Q: What does CCSD(T)//ωB97X-D3(BJ) give for the gas-phase ion-pair formation e⁻ + AlMe(acac) → Al(acac)⁺ + CH3⁻ + e⁻ (acac: acetylacetonato) (remark: not checked against measurements)?
A: The thermochemical threshold at 0 K is 8.66 eV.

Q: What does CCSD(T)//ωB97X-D3(BJ) give for the process e⁻ + Co(SiH3)(CO)3 → Co(CO)3⁻ + SiH3 (DEA, gas phase) (remark: not checked against measurements; some of this molecule's thresholds have a large triples correction)?
A: The thermochemical threshold at 0 K is 0.48 eV.

Q: What does CCSD(T)//ωB97X-D3(BJ) give for the gas-phase dissociative ionization e⁻ + triaz → (CH3)2CHNN⁺ (as loosely held pieces) + NiPr + 2 e⁻ (parent molecule: the neutral radical of the 1,3-diisopropyltriazenido ligand) (remark: not checked against measurements)?
A: The thermochemical threshold at 0 K is 8.11 eV.

Task: estimate the PBE0-D3(BJ)//ωB97X-D3(BJ) result for dissociative ionization of gaseous VCl3(NiPr2) by electron impact to give rearranged VCl2(NiPr2)⁺, neutral Cl and 2 outgoing electrons (remark: not checked against measurements; a ground state's spin is unsure).
Answer: thermochemical threshold at 0 K 10.90 eV

Task: estimate the ωB97M-V//ωB97X-D3(BJ) result for the gas-phase dissociative electron attachment e⁻ + PtMe2(PMe3) → PtMe(PMe3)⁻ + CH3 (remark: not checked against measurements).
Answer: thermochemical threshold at 0 K 0.81 eV

Q: What does B2GP-PLYP-D3(BJ)//ωB97X-D3(BJ) give for the gas-phase dissociative ionization e⁻ + Ni(OH)(dmamp) → Ni(dmamp)⁺ + OH + 2 e⁻ (dmamp: 1-dimethylamino-2-methyl-2-propoxo) (remark: not checked against measurements)?
A: The thermochemical threshold at 0 K is 10.56 eV.

Task: estimate the ωB97M-V//ωB97X-D3(BJ) result for the gas-phase ion-pair formation e⁻ + InCl2(iPr-amd) → InCl(iPr-amd)⁺ + Cl⁻ + e⁻ (iPr-amd: N,N'-diisopropylacetamidinato) (remark: not checked against measurements).
Answer: thermochemical threshold at 0 K 6.73 eV

Q: What does ωB97M-V//ωB97X-D3(BJ) give for the gas-phase ion-pair formation e⁻ + ZrPh(OMe)3 → ZrPh(OMe)2⁺ (rearranged) + OCH3⁻ + e⁻ (remark: not checked against measurements)?
A: The thermochemical threshold at 0 K is 9.17 eV.

Task: estimate the B2GP-PLYP-D3(BJ)//ωB97X-D3(BJ) result for the gas-phase dissociative ionization e⁻ + MnCp(CO)2(CNMe) → Mn(CO)2(CNMe)⁺ + Cp + 2 e⁻ (CNMe: methyl isocyanide) (remark: this method's mean absolute error is over its lab check's limit; the double hybrid and the other functionals disagree).
Answer: thermochemical threshold at 0 K 11.67 eV

Task: estimate the r²SCAN-D4//ωB97X-D3(BJ) result for the gas-phase ion-pair formation e⁻ + Si(OMe)3(dmae) → Si(OMe)2(dmae)⁺ + OCH3⁻ + e⁻ (dmae: 2-dimethylaminoethoxo) (remark: not checked against measurements).
Answer: thermochemical threshold at 0 K 7.43 eV

Q: What does B2GP-PLYP-D3(BJ)//ωB97X-D3(BJ) give for the gas-phase ion-pair formation e⁻ + Ni(OH)(dmamp) → Ni(dmamp)⁺ + OH⁻ + e⁻ (dmamp: 1-dimethylamino-2-methyl-2-propoxo) (remark: not checked against measurements)?
A: The thermochemical threshold at 0 K is 8.82 eV.

Q: What does CCSD(T)//ωB97X-D3(BJ) give for the gas-phase dissociative electron attachment e⁻ + Si(NEtMe)(OMe)2 → Si(NEtMe)(OMe) + OCH3⁻ (remark: not checked against measurements)?
A: The thermochemical threshold at 0 K is 1.24 eV.

Task: estimate the PBE0-D3(BJ)//ωB97X-D3(BJ) result for the gas-phase ion-pair formation e⁻ + TiF3(NMe2) → TiF3⁻ + NMe2⁺ (rearranged) + e⁻ (remark: not checked against measurements).
Answer: thermochemical threshold at 0 K 8.07 eV

Q: What does CCSD(T)//ωB97X-D3(BJ) give for the gas-phase dissociative electron attachment e⁻ + V(OMe)3 → V(OMe)2 + OCH3⁻ (remark: not checked against measurements)?
A: The thermochemical threshold at 0 K is 2.01 eV.

Task: estimate the PBE0-D3(BJ)//ωB97X-D3(BJ) result for the gas-phase dissociative ionization e⁻ + CoCp(CO)(OH2) → CoCp(CO)⁺ + H2O + 2 e⁻ (remark: not checked against measurements; a ground state's spin is unsure).
Answer: thermochemical threshold at 0 K 7.54 eV

Task: estimate the ωB97M-V//ωB97X-D3(BJ) result for the gas-phase ion-pair formation e⁻ + Sb(NMe2) → Sb⁻ + NMe2⁺ (rearranged) + e⁻ (remark: not checked against measurements; a ground state's spin is unsure).
Answer: thermochemical threshold at 0 K 6.56 eV

Q: What does r²SCAN-D4//ωB97X-D3(BJ) give for the electron-impact appearance of TiCl4⁺ from gaseous TiCl4(py), with neutral py and 2 e⁻ as co-products (py: pyridine) (remark: not checked against measurements)?
A: The thermochemical threshold at 0 K is 11.76 eV.

Task: estimate the B2GP-PLYP-D3(BJ)//ωB97X-D3(BJ) result for the gas-phase dissociative ionization e⁻ + HNMe2 → NMe2⁺ (rearranged) + H + 2 e⁻ (parent molecule: dimethylamine) (remark: this method's mean absolute error is over its lab check's limit).
Answer: thermochemical threshold at 0 K 9.60 eV

Task: estimate the CCSD(T)//ωB97X-D3(BJ) result for the gas-phase dissociative ionization e⁻ + ZnHPh → ZnPh + H⁺ + 2 e⁻ (remark: not checked against measurements).
Answer: thermochemical threshold at 0 K 17.00 eV

Task: estimate the PBE0-D3(BJ)//ωB97X-D3(BJ) result for the gas-phase dissociative electron attachment e⁻ + Ge(hmds)(OH) → Ge(hmds) + OH⁻ (hmds: bis(trimethylsilyl)amido) (remark: not checked against measurements).
Answer: thermochemical threshold at 0 K 2.64 eV

Task: estimate the CCSD(T)//ωB97X-D3(BJ) result for the electron-attachment-induced cleavage of vapor-phase TiF4(AsH3) into neutral TiF3(AsH3) and the atomic fluorine anion (remark: not checked against measurements; some of this molecule's thresholds have a large triples correction).
Answer: thermochemical threshold at 0 K 2.26 eV

Q: What does PBE0-D3(BJ)//ωB97X-D3(BJ) give for the gas-phase dissociative ionization e⁻ + AsH(OiPr)2 → AsH(OiPr) + OiPr⁺ (rearranged) + 2 e⁻ (remark: not checked against measurements)?
A: The thermochemical threshold at 0 K is 8.65 eV.

Q: What does B2GP-PLYP-D3(BJ)//ωB97X-D3(BJ) give for the process e⁻ + Nb(CF3)Cl4 → NbCl4⁻ + CF3 (DEA, gas phase) (remark: not checked against measurements)?
A: The thermochemical threshold at 0 K is -0.96 eV.

Task: estimate the PBE0-D3(BJ)//ωB97X-D3(BJ) result for PF3⁻ formation from gaseous W(PF3)4 by electron-induced ion-pair dissociation, leaving W(PF3)3⁺ (remark: not checked against measurements).
Answer: thermochemical threshold at 0 K 10.24 eV